DFT results

When Ba$_{2}$LuScAu$_{2}$Te$_{6}$ [C2/m, #12] is calculated with AM05, the V/N is 30.1 Å³/atom.

We ran r²SCAN on Al2Ga3P2As3 [Cm] (remark: doubtful: two programs disagree under PBEsol) and found that its m$_{e}$* is 0.34 m_e.

When Rh$_{5}$Ge$_{2}$Si (100) [Pbam, #55] (thickness t = 10.7 Å) is calculated with HISS, the work function is 4.63 eV.

We ran GGA-PBEsol on a neutral titanium-on-niobium antisite (Ti$_{\mathrm{Nb}}$) (site 2 of 3) in Ti-Nb compound Ti$_{4}$Nb$_{3}$ [P2$_{1}$/m, #11] (niobium-rich, 28 atoms/cell) and found that its formation enthalpy is -0.05 eV.

We ran HSE06 on Pb substituting for Al (11-fold site) in δ-Pd2Al3 [P-3m1] (1 in 27) and found that its substitution energy E$_{sub}$ is 1.59 eV.

When the Sr-Ag compound Sr$_{2}$Ag [C2/m, #12] is calculated with TM, the average DOS within approximately ±0.2 eV of the Fermi level is 0.791 states/eV per atom.

When tin replacing aluminum (Sn$_{\mathrm{Al}}$) (site 2 of 3) in Mo-Al compound MoAl$_{5}$ [P6$_{3}$22, #182] (substituted fraction x = 1/30) is calculated with HSE06 (remark: doubtful: it includes the strain energy of another functional's geometry), the substitution energy E$_{sub}$ is 1.19 eV.

We ran mBEEF on lanthanum scandate (LaScO$_{3}$) [P-6m2, #187] (remark: doubtful: it includes the strain energy of another functional's geometry) and found that its formation enthalpy is -3.53 eV per atom.

When calcium replacing nickel (Ca$_{\mathrm{Ni}}$) in perovskite LaNiO$_{3}$ [R-3c, #167] (substituted fraction x = 1/8) is calculated with r2SCAN+rVV10, the average DOS within approximately ±0.4 eV of the Fermi level is 0.063 states/eV per atom, the spin polarization ratio near the Fermi energy is 70.79 %, the total spin moment m$_{s}$ of the cell is 6 μ_B and the largest local magnetic moment (spin contribution) is 1.390 μ_B.

We ran HSE06 on Cd$_{2}$HgSSe$_{2}$ (010) [Cmc2$_{1}$, #36] (thickness t = 3.7 Å) and found that its calculated smallest direct gap is 2.312 eV.

When a (100)-oriented surface of Ba-Ca compound BaCa [P4/nmm, #129] (thickness t = 9.3 Å) is calculated with r2SCAN+SOC, the average DOS within approximately ±0.2 eV of the Fermi level is 1.394 states/eV per atom.

We ran LDA on a thin film exposing the (10-10) face of Ba-La-Ag compound Ba$_{2}$LaAg$_{6}$ (~7 Å thick ({11-20} of the parent hexagonal lattice), outermost Ag replaced by Au) (remark: doubtful) and found that its average DOS within approximately ±0.2 eV of the Fermi level is 0.672 states/eV per atom.

We ran AM05 on a neutral Zr interstitial in Zr3TiWSi3 [P-6c2] (32-atom cell, from the pure elements) (remark: doubtful: it includes the strain energy of another functional's geometry) and found that its formation enthalpy is 3.28 eV.

We ran r2SCAN+D4 on a neutral interstitial nitrogen atom (N$_{\mathrm{i}}$) in Ag-Cu compound Ag$_{4}$Cu [C2/m, #12] (30-atom supercell) and found that its average DOS within approximately ±0.4 eV of the Fermi level is 0.255 states/eV per atom.

We ran GGA-PBEsol on cobalt replacing germanium (Co$_{\mathrm{Ge}}$) in α-germanium telluride (substituted fraction x = 1/16) (remark: doubtful: the moment doesn't fit the electron count, so bands are partly filled on this k-mesh) and found that its calculated E$_{gap}$ (HOMO-LUMO) is 0.000 eV.

When the Mo-Pd-Ag compound MoPd$_{5}$Ag$_{2}$ [I4/mmm, #139] is calculated with EAM (force field), the V/N is 15.7 Å³/atom.